- clean Mo(110) surface, surface Mo atom (bonded to 10 Mo, and to O of the adsorbate; 0.1 Å above the adsorbate-free surface's top heavy atom) beside intact adsorbed H2O, adsorbate coverage of 0.89 per nm²: RPBE ΔSCF on r²SCAN+rVV10 geometries (remark: at best metastable, as a reacted form is lower) core-level Mo 3d5/2 binding energy (from the Fermi level, calibrated to one measured line) 227.85 eV, core-level Mo 3d5/2 binding-energy shift (relative to the substrate's own line) -0.04 eV